Computed values

Crystal; Symmetry; Method; Result
Cu5Al; C2/m; r2SCAN; "elastic constant C44 97.7 GPa; elastic constant C55 47.5 GPa; elastic constant C66 97.3 GPa; elastic constant C15 33.0 GPa; elastic constant C25 -0.2 GPa; elastic constant C35 -33.8 GPa"
C6H8FeN10O2S2; C2/c; r2SCAN+rVV10; "mean atoms-in-molecules (AIM) basin volume for Fe 8.8 Å3; mean atoms-in-molecules (AIM) basin volume for C 9.7 Å3; mean atoms-in-molecules (AIM) basin volume for O 17.8 Å3; mean atoms-in-molecules (AIM) basin volume for N 13.5 Å3; mean atoms-in-molecules (AIM) basin volume for H 3.7 Å3; mean atoms-in-molecules (AIM) basin volume for S 32.6 Å3"